[r²SCAN+SOC] trigonal Sc₂PdGa₃ in P3m1, trigonal: density of states N(E) averaged over approximately E_F ± 0.2 eV = 0.528 states/eV per atom
[PBEsol+SOC] TiNbZn2 in P4/mmm, -2% uniaxial strain along [100]: density of states N(E) averaged over approximately E_F ± 0.2 eV = 0.698 states/eV per atom, mean carrier speed at the Fermi energy = 3.790 10⁵ m/s